First-principles data

At the r²SCAN+U level, Ac3Ni2ScO9 (P-3m1) shows an average Bader charge of Ni of 1.44 e, an average Bader charge of Sc of 2.02 e, an average Bader charge of Ac of 2.28 e and an average Bader charge of O of -1.30 e.